At the r2SCAN+rVV10 level, the (001) face of tetrachlorodiphosphine [P-1] shows a surface energy of 0.10 J/m².
At the DFT-r2SCAN level, the (201) face of YVO3 [Pnma] (remark: may be polar) shows a surface energy of 1.60 J/m².
At the DFT-r2SCAN level, the (100) face of Ca5V3O12 [Pnma] shows a surface energy of 0.71 J/m².
According to DFT-r2SCAN, the (10-12) face of chromium dinitride [P63/mmc] (without spin polarization) has a surface energy of 2.67 J/m².
According to r2SCAN+rVV10, the (111) surface of PbTe2 [I4/mcm] has a surface energy of 0.38 J/m².
At the DFT-r2SCAN level, the (114) surface of RbIn4 [I4/mmm] shows a surface energy of 0.50 J/m².
At the DFT-r2SCAN level, the (111) face of A15 Ta3Sn shows a surface energy of 2.13 J/m².
At the DFT-r2SCAN level, the (01-12) face of Ni4TiGeO8 [R3m] (remark: may be polar) shows a surface energy of 1.12 J/m².
At the DFT-r2SCAN level, the (210) face of L21 Co2FeAl shows a surface energy of 2.77 J/m².
According to DFT-r2SCAN, the (211) face of Sc4Pd7Ge6 [Im-3m] has a surface energy of 1.41 J/m².
According to DFT-r2SCAN, the (11-20) face of AlGeP [P3m1] has a surface energy of 1.08 J/m².
According to r2SCAN+rVV10, the (112) face of Sb6O13 [Imm2] (remark: may be polar) has a surface energy of 1.03 J/m².
According to DFT-r2SCAN, the (30-1) face of Zn2Ge2AsP3 [C2] has a surface energy of 0.87 J/m².
According to DFT-r2SCAN, the (100) surface of Ni4GeB [P21/m] (no spin) has a surface energy of 1.71 J/m².
According to r2SCAN+rVV10, the (001) surface of Sr2PbO4 [Pbam] has a surface energy of 1.15 J/m².
At the DFT-PBEsol level, the (010) face of Ba4In6O13 [Iba2] shows a surface energy of 0.97 J/m².
According to DFT-r2SCAN, the (113) face of orthorhombic dimanganese boride [Fddd] has a surface energy of 2.67 J/m².
According to DFT-r2SCAN, the (01-12) face of V2Mn4Al3 [P-3m1] has a surface energy of 1.96 J/m².
According to DFT-r2SCAN, the (001) face of Cu2CdGeTe3Se [Cm] has a surface energy of 0.31 J/m².
At the DFT-r2SCAN level, the (111) face of KNaSe3 [Cmc21] shows a surface energy of 0.24 J/m².
At the DFT-r2SCAN level, the (112) face of LaCo9Si4 [I4/mcm] shows a surface energy of 2.20 J/m².
At the DFT-r2SCAN level, the (0001) face of hexagonal MnNiGe [P63/mmc] shows a surface energy of 1.25 J/m².
According to DFT-r2SCAN, the (001) surface of Mg7In5 [C2/m] has a surface energy of 0.47 J/m².
According to DFT-r2SCAN, the (100) face of Dy4NiAl [F-43m] (without spin polarization) has a surface energy of 1.27 J/m².
According to DFT-r2SCAN, the (310) face of Mg3SbN [Pm-3m] has a surface energy of 1.09 J/m².
At the r2SCAN+rVV10 level, the (101) face of AgHg2InSe4 [I-42m] (remark: perhaps lowered by a distortion) shows a surface energy of 0.35 J/m².
At the DFT-r2SCAN level, the (211) face of SrCaMnO4 [I4mm] (remark: may be polar) shows a surface energy of 1.33 J/m².
According to r2SCAN+U, the (01-12) face of Li4Fe3GaO8 [R-3m] has a surface energy of 0.87 J/m².
At the DFT-r2SCAN level, the (11-22) face of Cr5Ga [P-3m1] shows a surface energy of 2.33 J/m².
According to r2SCAN+rVV10, the (33-1) face of Sn5S6 [C2/m] has a surface energy of 0.34 J/m².
According to DFT-r2SCAN, the (111) face of Hf6Co16Si7 [Fm-3m] has a surface energy of 2.55 J/m².
According to DFT-r2SCAN, the (010) face of Ca4Ti4O11 [P1] has a surface energy of 1.09 J/m².